First-principles data

m-phase HfO2 with P21/c symmetry (on a (011) polar-phase template at +1% epitaxial strain, each phase in its own minimum-energy orientation) was studied in r2SCAN+rVV10, where its effective coordination number of Hf equals 6.4, its mean bond length of hafnium atoms equals 2.116 Å, its effective coordination number of O equals 3.3 and its mean bond length of oxygen atoms equals 2.116 Å. Within r2SCAN+rVV10, Hf0.5Zr0.5O2 in the antipolar orthorhombic phase, space group Pbca (No. 61) (epitaxially strained to the (001) plane of the polar phase at +3% biaxial strain, in its own lowest-energy orientation, single Hf16Zr16O64 SQS) is found to have an effective coordination number of Hf of 6.8, a mean bond length of hafnium atoms of 2.157 Å, an effective coordination number of Zr of 6.8, a mean bond length of zirconium atoms of 2.169 Å, an effective coordination number of O of 3.4 and a mean bond length of oxygen atoms of 2.160 Å. perovskite SrHfO3 ((001) film at 0% biaxial strain, space group Pnma) was studied in r2SCAN+rVV10 (remark: not checked against measurements), where its effective coordination number of Hf equals 6, its maximum Hf displacement from the ideal position equals 0.00 Å and its maximum O displacement from the ideal position equals 0.41 Å. Within r2SCAN+rVV10, vacancy-containing HfO2, antipolar o-phase (Pbca), 1.56% of O lattice sites unoccupied without compensation (Hf32O63 supercell in its lowest-energy orientation, clamped to the +2% biaxially strained (001) plane of the polar phase) is found to have an effective coordination number of Hf of 6.7, a mean bond length of hafnium atoms of 2.146 Å, an effective coordination number of O of 3.4 and a mean bond length of oxygen atoms of 2.144 Å. substoichiometric polar Pca2_1 HfO2 with uncompensated oxygen vacancies occupying 3.12% of the O sublattice (Hf32O62 supercell, +2% biaxial strain in the (001) film plane) was studied in r2SCAN+rVV10, where its effective coordination number of Hf equals 6.5, its mean bond length of hafnium atoms equals 2.142 Å, its effective coordination number of O equals 3.4 and its mean bond length of oxygen atoms equals 2.142 Å. perovskite SrTiO3 with 7 Ti replaced by Hf in a supercell of 8 formula units (one SQS supercell relaxed to zero stress, P-1 symmetry) was studied in r2SCAN+rVV10 (remark: not checked against measurements), where its effective coordination number of Hf equals 6, its maximum Hf displacement from the ideal position equals 0.00 Å, its avg. bond distance for Ti equals 1.987 Å, its shortest Ti–X bond (X = any bonded atom) equals 1.985 Å, its effective coordination number of Ti equals 6 and its maximum Ti displacement from the ideal position equals 0.00 Å.